Calculated properties

r2SCAN run on tetragonal Os2BaO6 (No. 123) finished: volume = 13.2 Å³/atom
r2SCAN run on monoclinic CdMgSi (No. 6) finished: volume = 21.2 Å³/atom